{"compound": "CaCdF4", "space_group": "P4/mmm", "system": "-1.6% biaxial strain in the (100) plane", "method": "DFT (PBE)", "remark": "without LO-TO splitting", "top zone-centre optical mode [cm-1]": 390}
{"compound": "GeSiO4", "space_group": "C2", "system": "C2 order with 75% unlike pairs", "method": "MACE-MPA-0 (machine-learned potential)", "cell volume per atom [A^3/atom]": 16.5}
{"compound": "H4Mg3Se5", "space_group": "P-3m1, No. 164", "system": "at 6 GPa", "method": "DFT-LDA", "cell volume per atom [A^3/atom]": 15.3}
{"compound": "Ga3Al2InSb6", "space_group": "Cm", "system": "-1.6% uniaxial strain along [100]", "method": "DFT (PBEsol)", "cell volume per atom [A^3/atom]": 23.3}